Calculated properties

According to hybrid DFT (HSE06), rhombohedral Rb2SrO2 in No. 166 has a volume of 27 Å³ per atom.
At the DFT (r2SCAN) level, trigonal Gd2UO6 in No. 164 shows a volume of 13 Å³ per atom.